MnPS3 (#12), manganese 2p3/2 core state by HSE -> binding energy from the valence band top 638.15 eV
BaZnOS (Cmcm), holes by HSE06 with spin–orbit coupling -> Seebeck coefficient at 300 K (doping 1e+18 per cm³) 489 μV/K, Seebeck coefficient at 300 K (doping 1e+19 per cm³) 294 μV/K, Seebeck coefficient at 300 K (doping 1e+20 per cm³) 122 μV/K, Seebeck coefficient at 300 K (doping 1e+21 per cm³) 34 μV/K